First-principles data

| Formula | System | Functional | Remark | Titanium–phosphorus separation (3 closest P atoms neighbouring Ti or its initial position) [Å] | Ti–P stretching force constant for the 3 nearest P atoms among the neighbors of Ti and of its initial site [eV/Å²] | Titanium–boron separation (3 closest B atoms neighbouring Ti or its initial position) [Å] | Ti–B stretching force constant for the 3 nearest B atoms among the neighbors of Ti and of its initial site [eV/Å²] | Distance r(Ti–P) to the 4th nearest P (counting atoms neighbouring Ti or its site before relaxation) [Å] | k_stretch(Ti–P) for the 4th closest P to Ti among those adjacent to it or to its initial site [eV/Å²] |
|---|---|---|---|---|---|---|---|---|---|
| zinc-blende BP | Ti_B defect, charge state +1, Ti relaxed off-center | PBEsol | from a small supercell, whose images affect the defect strongly | 2.23 | 15.3 | 2.53 | 1.8 | 2.68 | 2.3 |